We ran r²SCAN on a neutral Mo vacancy in NbW3MoC5 [P3m1] (40-atom cell) and found that its mean outward relaxation of the nearest neighbours around the defect is 0.114 Å and its greatest distance moved by any host atom is 0.146 Å.

We ran r²SCAN on a neutral Co vacancy (site 1 of 2) in RuCo3Si8 [Fmmm] (24-atom simulation cell) and found that its mean outward relaxation of the nearest neighbours around the defect is -0.034 Å and its greatest distance moved by any host atom is 0.200 Å.

We ran r²SCAN on a neutral Pt-on-Mg antisite defect (next to 8 Mg and 2 Pt) in SrMg11Pt [P-1] (26-atom simulation cell) and found that its mean outward relaxation of the nearest neighbours around the defect is -0.127 Å and its greatest distance moved by any host atom is 0.282 Å.

When a neutral C-on-Br antisite in Ba2CN2BrI [Cm] (28-atom cell) is calculated with HSE06, the mean outward relaxation of the nearest neighbours around the defect is -0.102 Å and the greatest distance moved by any host atom is 0.134 Å.

When a neutral As vacancy (8-fold site) in Ti2SiAs3 [P-4m2] (48-atom cell) is calculated with r²SCAN, the mean outward relaxation of the nearest neighbours around the defect is -0.077 Å and the greatest distance moved by any host atom is 0.191 Å.

We ran HSE06 on a neutral O vacancy (3-fold site) in BaVS2O8 [R-3] (36-atom cell) and found that its mean outward relaxation of the nearest neighbours around the defect is -0.320 Å and its greatest distance moved by any host atom is 0.684 Å.

When a neutral La vacancy in La2PbCl2 [P-3m1] (30-atom simulation cell) is calculated with r2SCAN+D3(BJ), the mean outward relaxation of the nearest neighbours around the defect is 0.025 Å and the greatest distance moved by any host atom is 0.167 Å.

We ran r2SCAN+D3(BJ) on a neutral Sn vacancy (next to 5 S and 1 Se) in Sn2Pt2S5Se3 [Pm] (24-atom cell) and found that its mean outward relaxation of the nearest neighbours around the defect is -0.070 Å and its greatest distance moved by any host atom is 0.991 Å.

When a neutral Al vacancy in ordered YSc1.5Al0.5N3 [C2] (48-atom simulation cell) is calculated with r²SCAN, the mean outward relaxation of the nearest neighbours around the defect is 0.246 Å and the greatest distance moved by any host atom is 0.294 Å.

When a neutral Ir vacancy (site 1 of 2) in WFeIr6 [P4/mmm] (32-atom simulation cell) is calculated with PBEsol, the mean outward relaxation of the nearest neighbours around the defect is -0.021 Å and the greatest distance moved by any host atom is 0.046 Å.

We ran r²SCAN on a neutral Ni-on-Si antisite in Ni2Si [Pmmn] (36-atom cell) and found that its mean outward relaxation of the nearest neighbours around the defect is 0.009 Å and its greatest distance moved by any host atom is 0.223 Å.

When a neutral Cu vacancy (site 4 of 4) in AgCu8In3 [P3m1] (36-atom simulation cell) is calculated with r²SCAN, the mean outward relaxation of the nearest neighbours around the defect is -0.032 Å and the greatest distance moved by any host atom is 0.108 Å.

When a neutral S vacancy (next to 4 Pb and 2 Sn) in Pb3SnS4 [P-1] (32-atom simulation cell) is calculated with HSE06, the mean outward relaxation of the nearest neighbours around the defect is -0.062 Å and the greatest distance moved by any host atom is 0.244 Å.

When a neutral P vacancy in CaPt4P2 [P42/mnm] (28-atom simulation cell) is calculated with r²SCAN, the mean outward relaxation of the nearest neighbours around the defect is 0.076 Å and the greatest distance moved by any host atom is 0.241 Å.

We ran r²SCAN on a neutral Pd-on-Sr antisite defect (20-fold site) in SrPd2Zn [C2/m] (36-atom simulation cell) and found that its mean outward relaxation of the nearest neighbours around the defect is -0.089 Å and its greatest distance moved by any host atom is 0.403 Å.

We ran r²SCAN on a neutral Ge vacancy (site 2 of 3) in ScGe3 [Cmcm] (32-atom simulation cell) and found that its mean outward relaxation of the nearest neighbours around the defect is 0.054 Å and its greatest distance moved by any host atom is 0.211 Å.

When a neutral Zr vacancy (next to 2 Ge and 2 Si) in Zr3GeSi [C2/m] (30-atom simulation cell) is calculated with r²SCAN, the mean outward relaxation of the nearest neighbours around the defect is 0.042 Å and the greatest distance moved by any host atom is 0.125 Å.

We ran r²SCAN on a neutral In-on-Al antisite defect in In3AlN3As [Pm] (32-atom simulation cell) and found that its mean outward relaxation of the nearest neighbours around the defect is 0.244 Å and its greatest distance moved by any host atom is 0.591 Å.

When a neutral Pt vacancy (next to 4 Ni and 8 Pt) in FePt2Ni [P4mm] (32-atom cell) is calculated with PBEsol, the mean outward relaxation of the nearest neighbours around the defect is -0.044 Å and the greatest distance moved by any host atom is 0.057 Å.

When a neutral Ge-on-Zn antisite defect in SrMgZnGe2 [I-4m2] (25-atom simulation cell) is calculated with r²SCAN, the mean outward relaxation of the nearest neighbours around the defect is 0.070 Å and the greatest distance moved by any host atom is 0.070 Å.

When a neutral Si vacancy (site 2 of 9) in ordered Sn0.25Si0.75 [Pm] (24-atom simulation cell) is calculated with r²SCAN, the mean outward relaxation of the nearest neighbours around the defect is -0.579 Å and the greatest distance moved by any host atom is 2.197 Å.

When a neutral Se vacancy in SrCaSSe [R3m] (28-atom cell) is calculated with HSE06, the mean outward relaxation of the nearest neighbours around the defect is -0.033 Å and the greatest distance moved by any host atom is 0.041 Å.

We ran r²SCAN on a neutral Ag vacancy in ScAgSnS4 [Imma] (28-atom cell) and found that its mean outward relaxation of the nearest neighbours around the defect is -0.058 Å and its greatest distance moved by any host atom is 0.074 Å.

When a neutral Nb-on-W antisite (next to 3 S and 3 Te) in Nb2W2STe7 [P3m1] (36-atom cell) is calculated with r2SCAN+rVV10, the mean outward relaxation of the nearest neighbours around the defect is 0.042 Å and the greatest distance moved by any host atom is 0.074 Å.